DFT results

Q: What does DFT-r2SCAN give for RuPt$_{4}$Pd$_{3}$ [I4/mmm]?
A: The formation energy is 0.00 eV/atom.

Q: What does r2SCAN+D3(BJ) give for a nanosheet of Bi$_{2}$Sb$_{2}$STe$_{5}$ [Cm] (1L nanosheet)?
A: The formation energy is -0.16 eV/atom.

Task: estimate the DFT-PBEsol result for CaPdP [Pmc2$_{1}$].
Answer: formation energy -1.06 eV/atom

Task: estimate the MACE-MPA-0 (machine-learned potential) result for PdNiZnIn [F-43m].
Answer: formation energy -0.31 eV/atom

Task: estimate the DFT-HSE06 result for Ni$_{6}$Zn$_{8}$Ga [R-3] (remark: doubtful: it includes the strain energy of another functional's geometry).
Answer: formation energy -0.15 eV/atom

Q: What does DFT (LDA) give for a nanosheet of MoVSe$_{4}$ [Pm] (1L nanosheet) (remark: doubtful: it includes the strain energy of another functional's geometry)?
A: The formation energy is -0.65 eV/atom.

Q: What does DFT-HSE06 give for KIn$_{2}$F$_{7}$ [Cmmm]?
A: The formation energy is -2.74 eV/atom.

Task: estimate the DFT-PBEsol result for YNi2CuGa4 [R-3m].
Answer: formation energy -0.44 eV/atom

Q: What does vdW-DF-C09 give for As9Se4S2 [P-1] (remark: doubtful: it includes the strain energy of another functional's geometry)?
A: The formation energy is -0.10 eV/atom.

Q: What does MACE-MPA-0 (machine-learned potential) give for RbKSb2S4 [#5]?
A: The formation energy is -0.74 eV/atom.

Q: What does DFT-r2SCAN give for CsSnFBr$_{2}$ [P2$_{1}$/m]?
A: The formation energy is -1.89 eV/atom.

Q: What does SevenNet-0 (machine-learned potential) give for IrPd8 [I4/mmm]?
A: The formation energy is 0.06 eV/atom.

Task: estimate the r2SCAN+SOC result for Au$_{2}$PdSn [I-4m2].
Answer: formation energy -0.17 eV/atom

Q: What does PET-OMAD-S (machine-learned potential) give for In$_{4}$GaAsSb$_{4}$ [R3m]?
A: The formation energy is -0.09 eV/atom.

Q: What does DFT-r2SCAN give for Rh$_{2}$CoAl [P3m1]?
A: The formation energy is -0.21 eV/atom.

Task: estimate the DFT-PBEsol result for TiNi$_{4}$Cu$_{3}$ [I4/mmm].
Answer: formation energy -0.18 eV/atom

Q: What does vdW-DF give for CaNi$_{2}$In$_{2}$ [I4/mmm] (remark: doubtful: it includes the strain energy of another functional's geometry)?
A: The formation energy is -0.14 eV/atom.

Q: What does DFT-PBEsol give for Fe$_{2}$RuNi$_{2}$Cu [C2]?
A: The formation energy is 0.09 eV/atom.

Task: estimate the DFT-r2SCAN result for Ti$_{2}$Ru$_{6}$B [Fm-3m].
Answer: formation energy -0.34 eV/atom

Task: estimate the DFT (LDA) result for SrGa$_{2}$Al [Pnma] (remark: doubtful: it includes the strain energy of another functional's geometry).
Answer: formation energy -0.43 eV/atom

Q: What does DFT-r2SCAN give for Ta$_{3}$Cr$_{2}$Mn [Cmmm] (remark: doubtful: a missing or small moment may come from starting with too little spin, or none)?
A: The formation energy is 0.03 eV/atom.

Task: estimate the DFT-r2SCAN result for CoNi$_{2}$Al$_{2}$ [R-3m].
Answer: formation energy -0.21 eV/atom

Task: estimate the DFT-PBEsol result for CsRbSrSe$_{2}$O$_{8}$ [R3m].
Answer: formation energy -1.61 eV/atom

Q: What does WC give for Na$_{2}$CrO$_{4}$ (disodium chromate) [I-42m] (remark: doubtful: it includes the strain energy of another functional's geometry)?
A: The formation energy is -2.01 eV/atom.
Measurements on Na2CrO4 (Cmcm) find a formation enthalpy of -1342.2 kJ/mol (298 K).

Q: What does DFT-PBEsol give for Sc$_{4}$As$_{2}$PS [Imma]?
A: The formation energy is -1.63 eV/atom.

Q: What does DFT-r2SCAN give for K$_{3}$LaBr$_{6}$ [R-3]?
A: The formation energy is -2.21 eV/atom.

Q: What does OFR2 give for Sc$_{10}$SnSiSe$_{8}$ [P4/m] (remark: doubtful: it includes the strain energy of another functional's geometry)?
A: The formation energy is -1.54 eV/atom.

Task: estimate the DFT-PBEsol result for Ga5NPAs3 [Imm2].
Answer: formation energy -0.22 eV/atom

Q: What does DFT-PBEsol give for Ge2TiSiO8 [Pmmm]?
A: The formation energy is -2.30 eV/atom.

Task: estimate the HSE06+D3(BJ) result for NbMo2Se6 [Cm] (remark: doubtful: it includes the strain energy of another functional's geometry).
Answer: formation energy -0.80 eV/atom

Q: What does DFT-PBEsol give for Mo$_{3}$WCo$_{2}$Ni$_{8}$Cu$_{2}$ [I4/mmm]?
A: The formation energy is 0.17 eV/atom.

Q: What does r2SCAN-L give for Y$_{5}$ScP$_{2}$As$_{3}$Sb [Cm] (remark: doubtful: it includes the strain energy of another functional's geometry)?
A: The formation energy is -1.60 eV/atom.